Calculated properties

- film of fcc Cu(110) on α-B6O(01-12): r2SCAN+rVV10 with HSE06 band edges (remark: this method failed a lab check: a barrier's change between two metals on one substrate) Φ_Bn 1.23 eV, Φ_Bp 1.57 eV
- Pd(111) in contact with ZrO2(−111) (baddeleyite type): r2SCAN+rVV10 (remark: this method failed a lab check: a work of adhesion's change between two substrates) ideal work of separation 1.32 J/m^2, work of adhesion (capped at twice the metal surface energy) 1.32 J/m^2, wetting angle θ 108 deg
- InP–AlAs0.5P0.0625Sb0.4375 heterointerface, (001) orientation, at the in-plane lattice constant of InP: HSE06+SOC conduction-band edge of AlAs0.5P0.0625Sb0.4375 above that of InP 0.516 eV, valence-band edge of InP above that of AlAs0.5P0.0625Sb0.4375 -0.396 eV, calculated E_g(InP) 1.38 eV, calculated E_g(AlAs0.5P0.0625Sb0.4375) 1.50 eV
- Mg8TeS7 in F-43m: r²SCAN misfit strain for the best simple symmetry-preserving match to GaAs(001) 1.7 %